Simulation summary

compound & symmetry & system & method & remark & result \\
\hline
Zn$_{2}$PSe$_{4}$ & I-42m & - & DFT (PBEsol) & - & density of states N(E) averaged over approximately E$_{F}$ ± 0.2 eV 0.376 states/eV per atom \\
MgKRbH$_{4}$ & I4mm & at 10 GPa & DFT (r2SCAN) & - & lowest Γ-point phonon frequency excluding acoustic modes (imaginary reported as negative) 114.0 cm⁻¹; relative permittivity ε$_{r}$ (electronic contribution, averaged over directions) 3.231; orientationally averaged refractive index in the long-wavelength limit 1.798; optical anisotropy Δn (n$_{e}$ − n$_{o}$) -0.019 \\
Sn2F3Br & Cmcm & on the lattice of Sn2F3I & SOGGA & - & calculated bandgap energy 2.69 eV \\
W$_{6}$VTi & P4/mmm & - & DFT (PBEsol) & - & lowest Γ-point phonon frequency excluding acoustic modes (imaginary reported as negative) 127.7 cm⁻¹; phonon-limited basal-plane resistivity at room temperature 4.546 μΩ cm; c-axis electron-phonon resistivity at room temperature 4.516 μΩ cm; electron-phonon coupling constant λ 0.195; electronic mean free path at room temperature 19.68 nm \\
Au$_{2}$AgLa & I4/mmm & on the lattice of LaRhAu2 & DFT (r2SCAN) & - & density of states N(E) averaged over approximately E$_{F}$ ± 0.2 eV 0.618 states/eV per atom; Fermi-surface average of v$_{F}$ 4.913 10⁵ m/s \\
PbSn2HgTe4 & P2/m & - & r²SCAN+SOC & - & calculated bandgap energy 0.00 eV \\
MgS$_{2}$ & Pa-3 & +2% biaxial strain in the (001) plane & DFT (LDA) & - & calculated min. direct gap 2.457 eV \\
PtCu$_{2}$Ni & P4/mmm & - & DFT (PBEsol) & - & Debye temperature from elastic constants 337.7 K \\
La$_{3}$SbBiAs & C2/c & at 1 GPa & DFT (PBEsol) & - & lowest Γ-point phonon frequency excluding acoustic modes (imaginary reported as negative) 62.61 cm⁻¹ \\
HgSiN2 & I-42d & - & DFT (PBEsol) & without LO-TO splitting & highest optical phonon frequency at Γ 907 cm⁻¹ \\
Ba2AgAs & R3m & - & PET-OMat-S (machine-learned potential) & without LO-TO splitting & highest optical phonon frequency at Γ 127 cm⁻¹ \\
Y2SbTe & C2/m & - & OFR2 & - & atomic volume 28.6 A^3/atom \\
Cu$_{2}$LuLaO$_{2}$Te$_{2}$ & P4mm & - & DFT (PBEsol) & - & directionally averaged hole effective mass (harmonic mean) 0.347 m_0; G$_{VRH}$ 25.45 GPa; Hill Young's modulus E$_{H}$ 69.07 GPa; C$_{11}$ 162.6 GPa; C$_{12}$ 47.74 GPa \\
PbRb$_{2}$GeBr$_{6}$ & R-3 & at 3 GPa & DD-PBE0 & - & calculated min. direct gap 2.112 eV \\
BiInO$_{4}$ & Cmmm & +1.5% biaxial strain in the (001) plane & SevenNet-l3i5 (machine-learned potential) & - & strain energy 3.726 meV/atom; direction-averaged in-plane stress σ$_{ip}$ (positive for tension) 2.804 GPa \\
Au$_{2}$Pt$_{2}$Mo & P-3m1 & - & EAM (force field) & - & G$_{VRH}$ 32.14 GPa; Hill Young's modulus E$_{H}$ 91.11 GPa; C$_{11}$ 238.9 GPa; C$_{12}$ 173.2 GPa; C$_{13}$ 142.4 GPa; C$_{33}$ 264.5 GPa \\
Na2Bi2O2SSe & P4mm & +0.75% uniaxial strain along [001] & DFT (PBEsol) & - & strain energy 0.238 meV/atom; uniaxial stress (tension positive) 0.544 GPa \\
TaBiSrBaO$_{6}$ & Cm & - & DFT (PBEsol) & - & electron effective mass 0.58 m_0 \\
Au$_{8}$MnTi$_{3}$ & Immm & - & DFT (r2SCAN) & - & ρ 14.56 g/cm3; ⟨d$_{NN}$⟩ 2.783 Å; unit-cell edge length a 4.849 Å; lattice parameter b 8.588 Å; cell parameter along the c axis 9.718 Å; average distance between Mn and its 10 nearest neighbours 2.833 Å \\
scandium orthotantalate & P2$_{1}$/c & - & hybrid DFT (HSE06) & - & atomic volume 11.8 A^3/atom \\
NbIn$_{6}$SbTe$_{4}$ & C2/m & - & DFT (PBEsol) & - & Debye temperature from elastic constants 158.1 K \\
Cd5MgSSe5 & R3 & - & TASK & - & calculated bandgap energy 2.55 eV \\
BaRa3Pd2O6 & C2 & - & DFT (r2SCAN) & - & average distance between Ra and its 7 nearest neighbours 2.841 Å; average distance between Ba and its 7 nearest neighbours 2.794 Å \\
Hf$_{3}$B$_{4}$ & Immm & - & DFT (r2SCAN) & - & calculated bandgap energy 0.00 eV \\
CdSn4SeTe4 & I4mm & - & r²SCAN+rVV10 & - & calculated bandgap energy 0.00 eV \\
AlY$_{4}$Mg$_{3}$ & P4/mmm & - & mBEEF & - & density of states N(E) averaged over approximately E$_{F}$ ± 0.2 eV 0.831 states/eV per atom \\
boron bromide & P6$_{3}$/m & at 3 GPa & DD-PBE0 & - & calculated bandgap energy 5.69 eV \\
PdPtTa$_{2}$ & Cmmm & - & PET-MAD-S 1.6 (machine-learned potential) & - & atomic volume 16.1 A^3/atom \\
ordered Sn$_{1.5}$Si$_{1.5}$Pb & Amm2 & at 1 GPa & DFT (PBEsol) & - & calculated bandgap energy 0.00 eV \\
CdI$_{3}$ & C2 & - & DFT (LDA) & doubtful: it relaxed to a cell whose proportions differ from the given one's by over 8% & enthalpy of formation -0.79 eV/atom \\
PdZnSrGe$_{2}$ & I-4m2 & - & DFT (PBEsol) & - & lowest Γ-point phonon frequency excluding acoustic modes (imaginary reported as negative) 45.78 cm⁻¹; phonon-limited basal-plane resistivity at room temperature 22.86 μΩ cm; c-axis electron-phonon resistivity at room temperature 15.23 μΩ cm; electron-phonon coupling constant λ 0.434; electronic mean free path at room temperature 7.658 nm \\
Ga$_{5}$Sb$_{3}$Se$_{3}$ & Pmm2 & - & DFT (PBEsol) & - & enthalpy of formation -0.28 eV/atom \\